Simulation summary

1. MoO3 (P1), neutral O vacancy (site 3 of 12), 32-atom cell, Mo-rich: DFT (LDA) (remark: doubtful: it includes the strain energy of another functional's geometry) energy of formation 0.94 eV
2. MgIn2AlSn2 (Ibam): PET-MAD-S 1.6 (machine-learned potential) formation energy from the elements 0.03 eV/atom
3. orthorhombic TiAl2 (Cmmm, orthorhombic), Sn substitutional on Al (site 1 of 3), substituted fraction x = 1/24: DFT (r2SCAN) DOS near E_F (about ±0.4 eV) 0.438 states/eV per atom
4. KLiRhF6 (P312), (11-20) surface, 10.5 Å film: DFT (PBEsol) net magnetic moment μ 0.11 Bohr magnetons per atom